First-principles data

According to r²SCAN+rVV10, an Al atom occupying a Ga lattice site in Ga₂NiFe (P4/mmm) (sublattice concentration 1/16) has a ΔE_sub of -0.6 eV. At the PET-OMat-S (machine-learned potential) level, Zr substituting for Al in NiAs-type AlAs (P63/mmc) (1 in 18) shows a ΔE_sub of -1.5 eV. According to PBEsol, a Sb atom occupying a Sn lattice site (next to 3 Ag and 6 Lu) in SnAgLu (P31m) (sublattice concentration 1/9) has a ΔE_sub of -0.1 eV. According to r2SCAN, a S atom occupying an O lattice site (next to 1 Hf and 2 V) in TiHfV₄O₁₀ (Amm2) (sublattice concentration 1/30) has a ΔE_sub of 3.8 eV. According to PET-OMAD-S (machine-learned potential), a Ge atom occupying a Ga lattice site (10-fold site) in Ga₆Zn₂Ba (P4/mmm) (sublattice concentration 1/24) has a ΔE_sub of 0.3 eV. At the HSE06 level, Al substituting for Ge in YPt2Ge (Pnma) (1 in 8) shows a ΔE_sub of -0.6 eV. According to HSE06, a Pb atom occupying a Pd lattice site in NiPdGe (P4/nmm) (sublattice concentration 1/8) has a ΔE_sub of 4.0 eV. At the PET-MAD-S 1.6 (machine-learned potential) level, a Cu atom occupying an Ag lattice site in AgScSrTe₃ (P2₁/m) (sublattice concentration 1/4) shows a ΔE_sub of 0.1 eV. According to r²SCAN+SOC, a Zn atom occupying a Ga lattice site (site 1 of 3) in Al₅Ga₃N₇As (Cm) (sublattice concentration 1/6) (remark: doubtful: it includes the strain energy of another functional's geometry) has a ΔE_sub of 0.0 eV. At the PBEsol level, Hf substituting for Y (site 1 of 2) in hexagonal YGaO3 (P63cm) (1 in 6) shows a ΔE_sub of 1.2 eV. According to r2SCAN, a C atom occupying a N lattice site (5-fold site) in Nb₄N₅ (I4/m) (sublattice concentration 1/20) has a ΔE_sub of 1.6 eV. According to HSE06, an I atom occupying a Te lattice site (site 3 of 7) in Zn₇HgSeTe₇ (Pm) (sublattice concentration 1/14) (remark: doubtful: it includes the strain energy of another functional's geometry) has a ΔE_sub of 1.4 eV. At the SG4 level, a Sr atom occupying a Ca lattice site in Pd₄MgCa₂Sb₃ (P4̄m2) (sublattice concentration 1/8) (remark: doubtful: it includes the strain energy of another functional's geometry) shows a ΔE_sub of -0.1 eV. At the r²SCAN+D4 level, Ag substituting for Cd in Cd2Zn3O5 (Imm2) (1 in 6) shows a ΔE_sub of 3.0 eV. According to r2SCAN, a Cd atom occupying a Ni lattice site in Ni₂SiO₄ spinel (sublattice concentration 1/8) (remark: doubtful) has a ΔE_sub of 0.7 eV. At the optPBE-vdW level, an Ag atom occupying a Ru lattice site in Ga₃RuTb (Pm3̄m) (sublattice concentration 1/6) (remark: doubtful: it includes the strain energy of another functional's geometry) shows a ΔE_sub of 0.9 eV. According to LDA, an In atom occupying a Ga lattice site in GaCsS₃ (P2₁/c) (sublattice concentration 1/8) (remark: doubtful: it includes the strain energy of another functional's geometry) has a ΔE_sub of 0.7 eV. At the optB88-vdW level, Lu substituting for Y in Y2FePt3Si4 (C222) (1 in 6) (remark: doubtful: it includes the strain energy of another functional's geometry) shows a ΔE_sub of 0.4 eV. According to PBEsol, an Au atom occupying a Pt lattice site in PdPt₆Ca₃B₂ (C2/m) (sublattice concentration 1/18) has a ΔE_sub of 0.8 eV. At the PBEsol level, an Al atom occupying an In lattice site (14-fold site) in In₃Y₂La (P4/mmm) (sublattice concentration 1/12) shows a ΔE_sub of 0.3 eV. At the r2SCAN level, a Zr atom occupying a Nb lattice site in VNbO₅ (Pnma) (sublattice concentration 1/4) shows a ΔE_sub of 0.4 eV. At the r2SCAN level, Zr substituting for Al (4-fold site) in Ca2Al2O5 (Ima2) (1 in 8) shows a ΔE_sub of 2.0 eV. According to PBEsol, an Ir atom occupying a Rh lattice site (next to 8 Rh and 4 V) in GaRh₆V (P4/mmm) (sublattice concentration 1/24) has a ΔE_sub of -0.2 eV. According to rev-vdW-DF2, a Pt atom occupying an Ir lattice site (9-fold site) in Sn₇Ir₅ (I4mm) (sublattice concentration 1/15) (remark: doubtful: it includes the strain energy of another functional's geometry) has a ΔE_sub of -0.3 eV. At the r2SCAN level, a Ta atom occupying an Al lattice site in purple plague (Al₂Au) (sublattice concentration 1/32) (remark: doubtful) shows a ΔE_sub of 1.8 eV. According to MACE-MPA-0 (machine-learned potential), a Sn atom occupying an In lattice site (10-fold site) in In₂AgAu₆Sb (Cm) (sublattice concentration 1/6) has a ΔE_sub of 0.1 eV. According to LDA, a W atom occupying a Pu lattice site in RuPuB₄ (Cmmm) (sublattice concentration 1/4) (remark: not the ground state; doubtful: it includes the strain energy of another functional's geometry) has a ΔE_sub of 3.5 eV. At the MS1 level, a vanadium atom occupying a Ti lattice site (12-fold site) in Ti₃B₂ (P4/mbm) (sublattice concentration 1/18) (remark: doubtful: it includes the strain energy of another functional's geometry) shows a ΔE_sub of -0.3 eV. According to r2SCAN, a Ni atom occupying a Si lattice site in TiZr₄ScSi₄ (P4/m) (sublattice concentration 1/16) has a ΔE_sub of 1.6 eV. At the PBEsol level, a Ge atom occupying an As lattice site in In₄P₂AsSb (I4̄) (sublattice concentration 1/5) (remark: doubtful) shows a ΔE_sub of 1.1 eV. According to HSE06, N substituting for O (site 2 of 5) in TaTi5O12 (C2/m) (1 in 24) has a ΔE_sub of 2.7 eV. According to PET-OMAD-S+D3(BJ) (machine-learned potential), a Se atom occupying a Te lattice site (site 1 of 2) in CuY₈As₃Te₄ (R3̄m) (sublattice concentration 1/8) has a ΔE_sub of -0.7 eV.